Task: estimate the PET-OMat-S (machine-learned potential) result for a Co_Ni center (site 2 of 2) in TiNi4Al5 [P4/mmm, no. 123] (1 in 16).
Answer: substitutional energy 0.21 eV

Task: estimate the DFT (PBEsol) result for a Ge_P center (site 4 of 5) in In4Al2NP5 [Pm, no. 6] (1 in 10).
Answer: substitutional energy 1.48 eV

Task: estimate the DFT (PBEsol) result for a Sn_Bi center in A15 Nb3Bi (1 in 8).
Answer: substitutional energy -0.81 eV

Task: estimate the DFT-LDA result for a P_Ge center (next to 1 Ge and 3 Sn) in Sn5Ge7 [P3, no. 143] (1 in 21) (remark: doubtful).
Answer: substitutional energy 0.09 eV

Task: estimate the OFR2 result for a Bi_Si center in tribarium silicate (Ba3SiO5) [P-43m, no. 215] (1 in 4) (remark: doubtful: it includes the strain energy of another functional's geometry).
Answer: substitutional energy 7.40 eV

Task: estimate the optB88-vdW result for Sn substituting for Te in rock-salt PbTe [Fm-3m] (1 in 16) (remark: doubtful: it includes the strain energy of another functional's geometry).
Answer: substitutional energy 1.93 eV

Q: What does SevenNet-l3i5 (machine-learned potential) give for a Zn_Ga center in cubic Mo4GaSe8 (1 in 4)?
A: The substitutional energy is 0.24 eV.

Q: What does DFT (r2SCAN) give for a Fe_Be center in B3 beryllium selenide (1 in 27)?
A: The substitutional energy is 1.96 eV.

Task: estimate the DFT (PBEsol) result for an Ag_Cu center in IrCu2 [P-3m1, no. 164] (1 in 18).
Answer: substitutional energy 0.44 eV

Task: estimate the vdW-DF2 result for a P_S center in Ag3VSSe3 [R3m, no. 160] (1 in 4) (remark: doubtful).
Answer: substitutional energy 1.38 eV

Task: estimate the rev-vdW-DF2 result for a Ti_Nb center in Nb2PdSi2 [P4/mbm, no. 127] (1 in 12) (remark: doubtful: it includes the strain energy of another functional's geometry).
Answer: substitutional energy -0.56 eV

Q: What does MS0 give for an Au_Pd center (site 4 of 4) in LaPd8In2 [P-1, no. 2] (1 in 24) (remark: doubtful: it includes the strain energy of another functional's geometry)?
A: The substitutional energy is 0.02 eV.